| Formula | Space group | Theory | Result |
|---|---|---|---|
| kovdorskite (Mg2(PO4)(OH)·3H2O) | - | r²SCAN | electrons per atom (filled shells, H 1s) 0.3; band centre from the valence band top (filled shells, H 1s) -6.47 eV; electrons per atom (filled shells, P 3p) 1.0; band centre from the valence band top (filled shells, P 3p) -4.49 eV; electrons per atom (filled shells, O 2p) 5.1; band centre from the valence band top (filled shells, O 2p) -2.79 eV |
| BClGd4O7 | P21/c | r²SCAN | electrons per atom (filled shells, O 2p) 4.9; band centre from the valence band top (filled shells, O 2p) -1.94 eV; electrons per atom (filled shells, Cl 3p) 5.5; band centre from the valence band top (filled shells, Cl 3p) -2.24 eV |